{"formula": "S4 Y2 Zn1(121) surface", "sg": "Pnma", "case": "top layer S, then 2 S", "xc": "DFT (r2SCAN)", "E − E_VBM of occupied surface states [eV]": 0.21, "mean of the two principal surface stresses (tension positive) [N/m]": 0.4}
{"formula": "tetragonal Mo₅Si₃(101) surface", "case": "top layer Mo, then Si", "xc": "DFT (r2SCAN)", "mean of the two principal surface stresses (tension positive) [N/m]": 2.2}
{"formula": "zinc-blende ZnSe", "sg": "F-43m", "case": "N on Se's site next to N on Se's site", "xc": "hybrid DFT (HSE06)", "remark": "shallow levels aren't counted", "highest stable charge state q_max [e]": 3, "lower limit of the stable charge-state range [e]": -2}
{"formula": "F1 Mo1 O1", "sg": "C2/m", "xc": "hybrid DFT (HSE06)", "theoretical band gap of the monolayer [eV]": 2.76}
{"formula": "inverse spinel Zn2SnO4", "sg": "Imma", "case": "(001) surface, ending in Zn over 2 O, from the bulk band edges", "xc": "hybrid DFT (HSE06)", "ionisation energy [eV]": 6.67, "expt.": "Zn2SnO4 (Fd-3m): ionisation energy = 7.94 eV"}
{"formula": "GaP₀.₄₉₁As₀.₅₀₉", "sg": "F4̄3m", "case": "configurationally random alloy", "xc": "hybrid DFT (HSE06)", "bandgap calculated with spin–orbit coupling (SOC) [eV]": 1.95, "theoretical band gap bowing parameter [eV]": 0.15}
{"formula": "tetragonal LaOF", "case": "Cl substituting for O", "xc": "hybrid DFT (HSE06)", "ε(+1/0) − Ev [eV]": 5.45, "donor ionization energy (+1/0) [eV]": 0.92, "acceptor ionization energy (0/−1) [eV]": 5.70, "Ec − ε(0/−1) [eV]": 0.67}
{"formula": "Ag1 B1 O2", "sg": "Cc", "case": "Ge substituting for B, μi fixed by the host's decomposition phases", "xc": "r²SCAN with HSE06 band edges", "remark": "further charges may be stable", "formation energy (charge 0, Fermi level at VBM) [eV]": 2.29, "formation energy (charge -1, Fermi level at VBM) [eV]": 3.44}
{"formula": "Ba₀.₇₅Sr₀.₂₅MoO₄", "sg": "I4₁/a", "case": "configurationally random alloy", "xc": "hybrid DFT (HSE06)", "energy of the lowest conduction band near the k-point (0.38, 0.36, 1) above the valence-band top [eV]": 5.64}
{"formula": "F1 Sb3 Sr5(101) surface", "sg": "I4/mcm", "case": "top layer a half-occupied layer of Sr, then Sb, from the bulk band edges", "xc": "r²SCAN+rVV10", "ionisation energy [eV]": 2.24}
{"formula": "zincblende ZnS", "xc": "DFT (r2SCAN)", "theoretical Eg [eV]": 2.70, "expt.": "band gap = 3.6 eV (sphalerite)"}
{"formula": "Ba2GeTe2Se2", "sg": "P21/m", "case": "N on Se's site", "xc": "hybrid DFT (HSE06)", "remark": "further charges may be stable", "acceptor ionization energy (0/−1) [eV]": 0.38, "Ec − ε(0/−1) [eV]": 1.17}